Simulation summary

HSE06 predicts that nickel-doped tetragonal HfO2 (space group P42/nmc) with Ni on 6.25% of its cation sites and compensating vacancies on 3.12% of its O sites (fully relaxed, single Hf30Ni2O62 SQS) (remark: the same calculation in r2SCAN+rVV10 missed its lab check; the tetragonal cell is distorted, and is tetragonal only on average; functionals disagree widely) has a mean static dielectric constant at fixed strain of 45.8, a minimum principal static dielectric constant (clamped, constant strain) of 18.5, a second-largest principal static permittivity at constant strain of 29.5 and a largest eigenvalue of the static dielectric tensor at fixed strain of 89.2.
scalar-relativistic LDA gives a neutral Se atom interacting with a neutral Re atom in vacuum (lowest electronic state found, relative to the separated-atom limit) (remark: not checked against measurements) an interatomic potential at 0.35 Å of 8708.6 eV, an interatomic potential at 0.4 Å of 5942.2 eV, an interatomic potential at 0.45 Å of 4187.4 eV, an interatomic potential at 0.5 Å of 3001.2 eV, an interatomic potential at 0.6 Å of 1566.0 eV and an interatomic potential at 0.7 Å of 867.8 eV.
HSE06 ΔSCF on r2SCAN geometries gives a Ga atom (neighbours O at 1.94, 1.99, 1.99, 2.11 and 2.13 Å; H at 1.71 Å; nearest metal Ga at 2.87 Å; 1.71 Å from the defect) at an O vacancy holding two H (charge 0; as two H on metals; the missing O was bonded to 2 In and 1 Ga; nearest metals In at 1.8 Å, Ga at 2.1 Å, In at 2.4 Å, Ga at 3.1 Å and Zn at 3.4 Å) in amorphous InGaZnO_x (In/Ga/Zn molar ratio 3/1/2) (remark: not checked against measurements; a learned potential made the glass; includes a lasting rearrangement of the glass) an E_B(Ga 2p) − ⟨E_B(Ga 2p, defect-free film)⟩ of -0.23 eV.
r2SCAN gives calcium-doped tetragonal Hf0.5Zr0.5O2 (space group P42/nmc) with Ca on 9.38% of its cation sites and compensating vacancies on 4.69% of its O sites (fully relaxed, single Zr15Hf14Ca3O61 SQS) (remark: not checked against measurements; the tetragonal cell is distorted, and is tetragonal only on average; nearer to cubic than to tetragonal) a mean optical dielectric constant of 4.71.